Q: What does r2SCAN meta-GGA give for NbNi4Zn (space group F-43m)?
A: The imaginary dielectric function ε2 (interband only) at 0.5 eV is 154, the imaginary dielectric function ε2 (interband only) at 0.75 eV is 67, the imaginary dielectric function ε2 (interband only) at 1 eV is 51, the imaginary dielectric function ε2 (interband only) at 1.25 eV is 47, the imaginary dielectric function ε2 (interband only) at 1.5 eV is 33 and the imaginary dielectric function ε2 (interband only) at 2 eV is 19.

Task: estimate the r2SCAN meta-GGA result for Ag3Zn7Al2 (space group P2/m).
Answer: imaginary dielectric function ε2 (interband only) at 3 eV 9.7 and imaginary dielectric function ε2 (interband only) at 5 eV 2.4

Task: estimate the r2SCAN meta-GGA result for ordered In0.5Ga1.5Sn (space group Cmmm).
Answer: imaginary dielectric function ε2 (interband only) at 3 eV 6.3 and imaginary dielectric function ε2 (interband only) at 5 eV 1.2

Task: estimate the r2SCAN meta-GGA result for cubic InN.
Answer: imaginary dielectric function ε2 (interband only) at 3 eV 2.7 and imaginary dielectric function ε2 (interband only) at 5 eV 4.3